Calculated properties

1. HfZr2VTe8 in P2/m: HSE06+D3(BJ) D(E) averaged from about 0.4 eV below to about 0.4 eV above E_F 0.228 states/eV per atom, spin polarization ratio near the Fermi energy 18.54 %, maximum site-projected spin moment 1.965 μB